Calculated properties

AlSiS (space group R3̄m), neutral vacancy on the S sublattice by r2SCAN with the RPA's correction → RPA-corrected sulfur vacancy formation energy 4.53 eV